A Fe-on-Au substitution in A15 AuTa$_3$ (Pm$\bar{3}$n) (1 of 8 replaced) was studied in DFT-HSE06, where its density of states within about 0.4 eV of the Fermi energy equals 0.826 states/eV per atom.